Calculated properties

According to r²SCAN+rVV10, LaMn2SnBi5 (space group P4/nmm) has a volume of 28.7 Å³ per atom.

According to r²SCAN, Rh4SbTe3 (space group Cmcm) has a volume of 19.8 Å³ per atom.

According to r²SCAN+rVV10, CoAlCrBSe6 (space group R3) has a volume of 18.6 Å³ per atom.

At the r²SCAN level, Rb4SiCl3 (space group I-43m) shows a volume of 36.4 Å³ per atom.